Computed values

r2SCAN gives Ca3 O12 Se4 Zn1 in #88 a nearest neighbours (Se–O) of 1.69 Å, a nearest neighbours (Zn–O) of 1.96 Å and a nearest neighbours (Ca–O) of 2.32 Å.
r2SCAN gives F4 Na1 Tb1 in #141 a nearest neighbours (Tb–F) of 2.29 Å and a nearest neighbours (Na–F) of 2.39 Å.